Simulation summary

| Formula | Space group | System | Method | CBM depth below vacuum [eV] |
|---|---|---|---|---|
| beta-copper(I) chloride | - | (11-20) surface plane, t_film = 3.8 Å | GGA-PBE | 3.2 |
| La3O6Y | P3m1 | (11-20) surface plane, t_film = 3.8 Å | GGA-PBE | 1.3 |